r2SCAN run on tetragonal NaAlSe2 in I-42d finished: G-modulus = 11 GPa, tensile modulus = 29 GPa
r2SCAN run on trigonal ScNb2C3 in P-3m1 finished: G-modulus = 194 GPa, tensile modulus = 466 GPa
r2SCAN+U run on hexagonal CuBe4AlO6 in P63/mmc finished: G-modulus = 126 GPa, tensile modulus = 315 GPa
r2SCAN run on trigonal NaLi11Cu6Sn5Ge in P3m1 finished: G-modulus = 34 GPa, tensile modulus = 85 GPa
r2SCAN+rVV10 run on rhombohedral ordered Hf0.5Ti1.5S3 in R-3 finished: G-modulus = 62 GPa, tensile modulus = 150 GPa
r2SCAN run on tetragonal BaSr2Sn2O7 in P42/mnm finished: G-modulus = 72 GPa, tensile modulus = 184 GPa
PBEsol run on B18C5N17 in I-4 finished: G-modulus = 349 GPa, tensile modulus = 802 GPa
r2SCAN run on Ra3(AsO4)2 in P-3 finished: G-modulus = 13 GPa, tensile modulus = 37 GPa
r2SCAN run on orthorhombic Sr4Ni3O10 in Pbca finished: G-modulus = 56 GPa, tensile modulus = 144 GPa
r2SCAN run on Na2Ca4(O2)5 in P21/c finished: G-modulus = 40 GPa, tensile modulus = 103 GPa
r2SCAN+rVV10 run on triclinic MnZn7In15Sn8BiSb32 in P1 finished: G-modulus = 20 GPa, tensile modulus = 53 GPa
r2SCAN+rVV10 run on triclinic Na2Al2Si2Te2Se5S in P-1 finished: G-modulus = 9 GPa, tensile modulus = 25 GPa